formula, symmetry, system, method, result
carbon, "R-3m, #166", "P(C) defect, biaxial ε∥ = +0.5% on (111), 6.25% P", PBEsol, unit cell dimension a 2.528 Å; c 6.421 Å; mean dopant-site bond length (CN = 4) 1.679 Å; change in average atomic volume 4.469 %
In₃YN₄, "Pm-3m, #221", "C(N) defect (next to 6 In), with 25% carbon", PW91, density of states within about 0.4 eV of the Fermi energy 0.375 states/eV per atom
Mg5S4Te, I-4m2, -, HSE06, calculated direct band gap 2.889 eV
Co4SiGe, P21/m, -, PBEsol, V/N 10.7 Å³/atom